Within DFT (r2SCAN), Eu3Ag2In9 (space group Immm) (remark: the magnetic order is undecided) is found to have a net magnetic moment μ of 0.00 μB per atom.
Within DFT (r2SCAN), Sn4S5 (space group I4/m) is found to have a net magnetic moment μ of 0.00 μB per atom.
Within r2SCAN+rVV10, NaAgZnSiS4 (space group Pc) is found to have a net magnetic moment μ of 0.00 μB per atom.
Within DFT (r2SCAN), ScInO (space group R-3m) is found to have a net magnetic moment μ of 0.00 μB per atom.
Pt2Ag5H4 (space group I4/mmm) was studied in r2SCAN+D4, where its net magnetic moment μ equals 0.00 μB per atom.
RaSc2O4 (space group C2/c) was studied in DFT (r2SCAN), where its net magnetic moment μ equals 0.00 μB per atom.
Sr2CuO3 (space group Immm) was studied in r2SCAN+U, where its net magnetic moment μ equals 0.00 μB per atom.
Re4FeOs3 (space group P-6m2) was studied in DFT (r2SCAN), where its net magnetic moment μ equals 0.00 μB per atom.